When a free-standing 0.63 nm diameter [110] nanowire of Al3Ru2 (No. 139) (10 atoms per repeat, as Al6Ru4) is calculated with DFT (r2SCAN) (remark: not checked against measurements; magnetic here, unlike the bulk, perhaps spuriously), the energy ΔE above the bulk crystalline phase (T = 0 K) is 1.369 eV/atom and the excess energy per unit nominal surface area at 0 K is 2.55 J m-2.
We ran RPBE on rescaled r2SCAN geometries on a free-standing 0.47 nm thick (110) film of HfSi2 (No. 63) (8 atomic layers, both faces Si-terminated and cut 0.38 Å above the next Si layer) (remark: not checked against measurements) and found that its per-atom excess energy E_exc vs. bulk (0 K, extra atoms vs. diamond Si) is 0.608 eV/atom and its 0 K surface excess energy per nominal area with a diamond-cubic silicon reservoir for off-stoichiometric atoms is 1.40 J m-2.
We ran DFT (r2SCAN) on a free-standing 0.85 nm thick (01-12) film of Al3Pt2 (No. 164) (12 atomic layers) (remark: not checked against measurements) and found that its energy ΔE above the bulk crystalline phase (T = 0 K) is 0.393 eV/atom and its excess energy per unit nominal surface area at 0 K is 1.67 J m-2.
We ran PBEsol on rescaled r2SCAN geometries on a free-standing 1.93 nm thick (111) film of TaC (Fm-3m) (15 atomic layers, both faces Ta-terminated) (remark: not checked against measurements) and found that its energy ΔE above the bulk crystal at T = 0 K with Ta metal as the reservoir for atoms in excess of stoichiometry is 0.150 eV/atom and its surface energy per nominal area at 0 K (excess atoms referenced to Ta metal) is 2.10 J m-2.
We ran PBEsol on rescaled r2SCAN geometries on a free-standing 0.93 nm diameter [010] nanowire of Ru2Si (No. 62) (21 atoms per repeat, as Ru14Si7) (remark: not checked against measurements) and found that its energy ΔE above the bulk crystalline phase (T = 0 K) is 1.033 eV/atom and its excess energy per unit nominal surface area at 0 K is 2.98 J m-2.
When a free-standing 1.65 nm thick (101) film of Pt2Si (I4/mmm) (15 atomic layers, both faces Pt-terminated and cut 0.82 Å above the next Si layer) is calculated with RPBE on rescaled r2SCAN geometries (remark: not checked against measurements), the energy ΔE above the bulk crystalline phase (T = 0 K) is 0.127 eV/atom and the excess energy per unit nominal surface area at 0 K is 1.05 J m-2.
We ran DFT (r2SCAN) on a free-standing 0.47 nm diameter [2-1-10] nanowire of Al3Cu2 (No. 164) (5 atoms per repeat, as Al3Cu2) (remark: not checked against measurements; magnetic here, unlike the bulk, perhaps spuriously) and found that its energy ΔE above the bulk crystalline phase (T = 0 K) is 1.279 eV/atom and its excess energy per unit nominal surface area at 0 K is 1.68 J m-2.
We ran DFT (r2SCAN) on a free-standing 2.04 nm diameter [100] nanowire of Ir (No. 225) (88 atoms per repeat) (remark: not checked against measurements) and found that its energy ΔE above the bulk crystalline phase (T = 0 K) is 0.577 eV/atom and its excess energy per unit nominal surface area at 0 K is 3.30 J m-2.